Calculated properties

When HfN4TiZr2 in No. 25 (superlattice with a 1 + 1 repeat) is calculated with DFT (PBEsol), the ΔEf is -1.88 eV atom⁻¹. We ran revTPSS on Mn2Ni2SSeTe2 in No. 156 (superlattice with a 2 + 2 repeat) (remark: doubtful: it includes the strain energy of another functional's geometry) and found that its ΔEf is -0.23 eV atom⁻¹. We ran PW91 on AsNbPV in No. 44 (remark: doubtful: it includes the strain energy of another functional's geometry) and found that its ΔEf is -0.73 eV atom⁻¹. We ran DFT (PBEsol) on BGaO8P2 in No. 81 (superlattice with a 2 + 2 repeat) and found that its ΔEf is -2.29 eV atom⁻¹. We ran DFT-LDA on Li2AgAuPd2O4 in Pmm2 (1 + 1 superlattice) (remark: doubtful: it includes the strain energy of another functional's geometry) and found that its ΔEf is -0.87 eV atom⁻¹. When In3Mg3Si2 in No. 6 is calculated with RPBE, the ΔEf is 0.09 eV atom⁻¹. When GeSiTaY in No. 26 (superlattice with a 1 + 1 repeat) is calculated with r2SCAN meta-GGA, the ΔEf is -0.50 eV atom⁻¹. In the lab, CsO (Immm) shows a formation enthalpy of -120.5 kcal/mol for Cs2O2. We ran MACE-MPA-0+D3(BJ) (machine-learned potential) on CsO in No. 71 and found that its ΔEf is -1.25 eV atom⁻¹. When CNNb4O2 in No. 166 (superlattice with a 1 + 1 repeat) is calculated with MACE-MPA-0 (machine-learned potential) (remark: doubtful: it relaxed to a cell whose proportions differ from the given one's by over 8%), the ΔEf is -1.24 eV atom⁻¹. When TaNbN2 in P-3m1 is calculated with SevenNet-0 (machine-learned potential), the ΔEf is -1.02 eV atom⁻¹. We ran DFT (PBE) on CoCrMnRh in No. 129 (superlattice with a 1 + 1 repeat) (remark: doubtful: it includes the strain energy of another functional's geometry) and found that its ΔEf is 0.07 eV atom⁻¹. We ran PBE+D3(BJ) on a sheet of SnTe2 and found that its ΔEf is 0.03 eV atom⁻¹.